First-principles data

formula  symmetry  case  theory  remark  result
transition state in the aqueous oxidation of the Si-Ge bond of SiH2(GeH3)-GeH3 (a cluster model of SiGe) by peracetic acid  -  3 further explicit waters, etchant at 1 mol/L, one-step oxidation; at this point: Si-O forms, Ge-O forms, Si-Ge breaks, O-O breaks and H transfer  B3LYP-D4/C-PCM  -  Si-Ge distance (bond to the leaving group) 2.489 Å; magnitude of the imaginary frequency 514 cm-1; Si-O distance (forming bond) 1.856 Å; angle between the forming bond and the bond to the leaving group 73 degrees
bond-breaking step that turns adsorbed Al(CH3)2Cl2 into adsorbed Al(CH3)2Cl plus chlorine adatom on Al/Co-terminated CoAl(110)  -  -  harmonic transition-state theory on optB88-vdW//rev-vdW-DF2  the same calculation in rev-vdW-DF2 missed its lab check on barriers  log10 of the backward rate constant in s⁻¹ (300 °C, per site at unit coverages) 11.8
AlN (wurtzite), Y content 8.33% of cation sites  -  fully relaxed, single Al44Y4N48 SQS  DFT (PBEsol)  -  longitudinal sound speed along c at open circuit 9.78 km/s
α-cristobalite SiO2(101) with 4.9 Q³ silanols/nm²  -  Si atom (in ClH2OSi; bonded to H, O and Cl, and to O of the surface) of the adsorbed product of the step O-SiHCl2* + H2O → O-SiHCl(OH)* + HCl (earlier: SiHCl3 binds at O-H and loses Cl as HCl), at a coverage of 0.61/nm²  HSE06 ΔSCF on r²SCAN+rVV10 geometries  its lab check passed, but had no case like this; the product may have lower forms  core-level Si 2p3/2 binding energy (from the vacuum level of the adsorbate-free surface, calibrated to one measured line) 108.55 eV; core-level Si 2p3/2 binding-energy shift (relative to the substrate's own line) -0.14 eV
gaseous SrS⁻  -  doublet, anion of: strontium monosulfide  ωB97X-D3(BJ)  -  Hirshfeld charge on the Sr atom -0.04 e; Hirshfeld charge on the S atom -0.96 e; Hirshfeld spin population on the Sr atom 0.94; Hirshfeld spin population on the S atom 0.06
pristine Ru(0001)  -  reaction Ta(NMe2)5 → C10H29N5Ta* + H* (by C-H scission; Ta(NMe2)5 = pentakis(dimethylamido)tantalum) at a full inhibitor layer of acetylacetone (enol) (bound by Hacac → C5H7O2* + ½ H2; 2.5 per nm²), in-plane cell area 1.57 nm², pressure of the gas 10 Pa  transition-state theory on rev-vdW-DF2//r²SCAN+rVV10  not checked against measurements; a product has no bond to the surface, and might desorb; assumes that the H is carried off; with estimated vibrations  log10 of the net rate per site in s⁻¹, ignoring competing reactions (150 °C) -9.1; log10 of the net rate per site in s⁻¹, ignoring competing reactions (250 °C) -8.5; log10 of the net rate per site in s⁻¹, ignoring competing reactions (350 °C) -8.2
isolated neutral N–Ta diatomic system  -  vs. Ecm, classical scattering on the repulsive part of V(r), lowest state found  scalar-relativistic ωB97M-V  not checked against measurements  momentum-transfer cross section (at 100 eV) 2.63 Å²; momentum-transfer cross section (at 300 eV) 1.65 Å²; momentum-transfer cross section (at 1000 eV) 0.849 Å²; momentum-transfer cross section (at 3000 eV) 0.406 Å²
removal of one fluorine atom from an isolated C2F5CH2OH molecule to leave CF3CFCH2OH  -  parent molecule: 2,2,3,3,3-pentafluoro-1-propanol  B2GP-PLYP-D3(BJ)//ωB97X-D3(BJ)  not checked against measurements  bond dissociation energy at 0 K 4.95 eV
Rh (fcc)/ZrSi2 (C49) interface in the (111)/(001) orientation  -  stack order bottom → top, 17:4 coincidence-lattice match, strained by at most 2.2%, twist angle 11° between consecutive crystals' close-packed rows  r2SCAN meta-GGA  an idealized interface  net Bader charge per area of the lower Rh -6.3 e/nm²; net Bader charge per area of the upper ZrSi2 6.3 e/nm²
the reaction Ir(cod)* + O* → Ir(cyclo[CCH2CH2CHCHCH2CH2CH])* + OH* on Ir(111)  -  cod: 1,5-cyclooctadiene  harmonic transition-state theory on optB88-vdW//rev-vdW-DF2  the same calculation in rev-vdW-DF2 missed its lab check on barriers  log10 of the forward rate constant in s⁻¹ (200 °C, per site at unit coverages) -0.9; log10 of the forward rate constant in s⁻¹ (300 °C, per site at unit coverages) 1.6; log10 of the forward rate constant in s⁻¹ (400 °C, per site at unit coverages) 3.3; log10 of the backward rate constant in s⁻¹ (300 °C, per site at unit coverages) 3.9
amorphous Si3N4 with 4.3 NH2 and 4.3 NH per nm²  -  HfI4 adsorbed on a full inhibitor layer of acetic acid (bound by AcOH + NH2* → C2H3O2* + NH3; 4.3 per nm²), 1.16 nm² cell, gas at 10 Pa  transition-state theory on rev-vdW-DF2//r²SCAN+rVV10  not checked against measurements; one patch of a glass that a learned potential made; the slab has a lower form; with estimated vibrations  log10 of the equilibrium fractional coverage by the intact molecule, ignoring reactions (250 °C) -4.9
α-Al2O3  R-3c, #167  V_{Al}, charge +1, spin 1, about C1 symmetry, nucleus: Al with 6 O at 1.84 to 2.01 Å, 1.87 Å from the atom with the most spin, mean of 2 alike  r²SCAN on HSE06 geometries  the state is in doubt  quadrupole coupling eQVzz/h of ²⁷Al -1.97 MHz; net spin on the atom (in its Voronoi cell) -0.005 electrons